Computed values

| compound | space group | theory | result |
|---|---|---|---|
| monoclinic MnNbRhSe₄ | Cm, #8 | r²SCAN | nearest neighbours (Rh–Se) 2.45 Å; nearest neighbours (Nb–Se) 2.50 Å; nearest neighbours (Mn–Se) 2.66 Å |
| hexagonal Ge₂NiTi₆ | P6̄2m, #189 | r²SCAN | nearest neighbours (Ti–Ni) 2.43 Å; nearest neighbours (Ti–Ge) 2.69 Å |